Computed values

PET-OMat-S (machine-learned potential) run on CuAl2S4, atomically thin sheet (remark: doubtful: it includes the strain energy of another functional's geometry) finished: formation energy = -0.73 eV/atom